Calculated properties

YLuTa2O8 in P2, monoclinic, Ti_{Ta} (site 2 of 2), 1 of 4 replaced | PBEsol | a 5.041 Å | lattice parameter b 5.331 Å | c lattice constant 5.245 Å | doped-site bond distance d_avg, averaged over the 6 nearest neighbours 2.020 Å | ΔV_atom/V_atom -1.269 %